Simulation summary

At the DFT (r2SCAN) level, a (001)-oriented Tl2Ge2O7 surface in C2/m (remark: may be polar) shows a surface energy of 1.99 J/m2.

According to vdW-DF-cx, the (0001) surface of Nb3Se7 in P63/m has a surface energy of 0.30 J/m2.

At the DFT (r2SCAN) level, the (110) surface of Sc3Hf4Co4Cu3Sn3Sb4 in Imm2 (no spin) shows a surface energy of 1.81 J/m2.

According to DFT (r2SCAN), a (10-13)-oriented Mo3Zr2C5 surface in P63/mmc has a surface energy of 2.65 J/m2.

At the DFT (r2SCAN) level, a (001)-oriented ZrThSb surface in P4/nmm shows a surface energy of 1.18 J/m2.

According to DFT (PBEsol), the (001) surface of MgPt4Sn in I4/mmm has a surface energy of 0.24 J/m2.

At the r2SCAN+rVV10 level, a (11-26)-oriented Be2CaTe2 surface in R-3m shows a surface energy of 0.51 J/m2.

According to DFT (r2SCAN), a (001)-oriented IrScBa surface in P4/nmm has a surface energy of 0.17 J/m2.

At the r2SCAN+rVV10 level, a (001)-oriented ScYSe3 surface in Fddd shows a surface energy of 0.68 J/m2.

At the r2SCAN+rVV10 level, a (10-17)-oriented ScSBr surface in R3m (remark: may be polar) shows a surface energy of 0.53 J/m2.

According to DFT (r2SCAN), a (01-11)-oriented Ga2Ni2Si surface in P3m1 (spin-unpolarized) has a surface energy of 1.23 J/m2.

According to r2SCAN+rVV10, a (201)-oriented BiTl2RbSe3 surface in P213 has a surface energy of 0.37 J/m2.

According to r2SCAN+U+rVV10, a (310)-oriented Ca2CuP2O8 surface in C2/m has a surface energy of 0.74 J/m2.

At the r2SCAN+U+rVV10 level, a (0001)-oriented Mn3Pb2O8 surface in R-3m shows a surface energy of 0.20 J/m2.

According to DFT (r2SCAN), a (0001)-oriented Ti2Ta2C2Bi surface in P63/mmc has a surface energy of 0.24 J/m2.

At the r2SCAN+rVV10 level, a (100)-oriented NiTe3 surface in P2/m (spin-unpolarized) shows a surface energy of 0.31 J/m2.